{"formula": "clean GaN(10-10)", "case": "band of the antisymmetric Si-C stretch of CH3 bonded to Si (mixed with the rock of CH3 bonded to Si; the higher in wavenumber of 2 such; 2 modes per cell) at the reacting site after the step SiMe3(NMe2) → SiMe3* + NMe2*, 1.0 nm² cell", "xc": "r²SCAN+rVV10", "remark": "the product may have lower forms", "mean length of the stretching bonds [Å]": 1.867, "Cartesian force constant between the bond's two atoms (along the bond) [eV/Å²]": 14.5, "share of the named motion in the band [%]": 43}
{"formula": "m-HfO₂", "case": "Ca on the Hf site neighboring W on the Hf site (Ca_Hf–W_Hf), charge -2, spin 1, about C1 symmetry, nucleus: O with 2 Hf at 2.04 to 2.09 Å and 1 W at 2.07 Å, 2.07 Å from the atom with the most spin", "xc": "hybrid DFT (HSE06)", "principal ¹⁷O hyperfine value (smallest in size) [MHz]": -2.64, "principal ¹⁷O hyperfine value (middle in size) [MHz]": 2.93, "principal ¹⁷O hyperfine value (largest in size) [MHz]": 7.48, "core-polarization part of the isotropic ¹⁷O hyperfine coupling [MHz]": 2.02}